[r2SCAN+U] KTl2PuBr6 [#14]: average K Bader charge = 0.85 e, average Tl Bader charge = 0.72 e, average Pu Bader charge = 1.95 e, average Br Bader charge = -0.71 e
[DFT-r2SCAN] Eu2Pt3Si5 [Ibam]: bare plasma frequency ωpl = 2.39 eV, root-mean-square Fermi velocity = 3.11 ×10⁵ m/s, λ × ρ0 = 29.5 ×10⁻¹⁶ Ω m², min. plasma freq. = 2.06 eV, highest plasma frequency ωp in any direction = 2.72 eV, product of resistivity and electron mean free path along the most favourable axis = 24.8 ×10⁻¹⁶ Ω m²